Simulation summary

1. CH3CH2I(ads) → C2H5(ads) + I(ads) on acetylacetonate-covered Mo(110) (2.3 ligands/nm²), 1.75 nm² cell, acac: acetylacetonate: harmonic transition-state theory on RPBE//rev-vdW-DF2 (remark: the layer has a lower arrangement that the search missed; the reactant is unbound in this method, so this means little) log10(k_1/s⁻¹), forward step, T = 200 °C 3.0, log10(k_1/s⁻¹), forward step, T = 300 °C 4.8, log10(k_1/s⁻¹), forward step, T = 400 °C 6.0
2. the reaction Ni(CH3C(CH2)CH3)Cl* → NiCl* + CH3C(CH2)CH3* on Al-terminated Ni2Al3(10-11): harmonic transition-state theory on optB88-vdW//rev-vdW-DF2 (remark: the same calculation in rev-vdW-DF2 missed its lab check on barriers) log10(k_1/s⁻¹), forward step, T = 200 °C 7.5, log10(k_1/s⁻¹), forward step, T = 300 °C 8.7, log10(k_1/s⁻¹), forward step, T = 400 °C 9.5, common logarithm of the rate constant of the back reaction in s⁻¹ per site, at 300 °C and unit coverages 4.8
3. reaction AlH3(N(CH3)3)* → AlH3* + N(CH3)3* on Al/Ni-terminated NiAl(110) precovered with 3.2 PF3 per nm², 0.94 nm² of surface per periodic cell: harmonic transition-state theory on optB88-vdW//rev-vdW-DF2 (remark: the same calculation in rev-vdW-DF2 missed its lab check on clean surfaces' barriers; no saddle was found on the path; may be too fast, as any rise to the separated fragments isn't counted) log10(k_1/s⁻¹), forward step, T = 200 °C 5.4, log10(k_1/s⁻¹), forward step, T = 300 °C 7.3, log10(k_1/s⁻¹), forward step, T = 400 °C 8.6, log10(s_r) at 300 °C, with s_r the reactive sticking coefficient without blocking by the layer 0.0
4. CHCHCHCCCH* → CHCHCHCC* + CH* on the Si-terminated (10-11) surface of hexagonal MoSi2: harmonic transition-state theory on optB88-vdW//rev-vdW-DF2 (remark: the same calculation in rev-vdW-DF2 missed its lab check on barriers) log10(k_1/s⁻¹), forward step, T = 200 °C -2.6, log10(k_1/s⁻¹), forward step, T = 300 °C 0.2, log10(k_1/s⁻¹), forward step, T = 400 °C 2.2